one-shot HSE06 on r2SCAN+rVV10 orbitals and geometries run on slab model of the orthorhombic Pca21 HfO2 (001) surface (free-standing, 6 cation layers), 1×2 slab, polar c axis, OH⁻ and H⁺ adsorbed on the positive and negative faces respectively (2 each), 2 Sc-for-Hf substitution and 1 O vacancy, counts per 52 Å² cell, dopants mid-slab (remark: not checked against measurements) finished: solution energy (taking up bixbyite Sc2O3 and giving off monoclinic HfO2) = 0.011 eV per Sc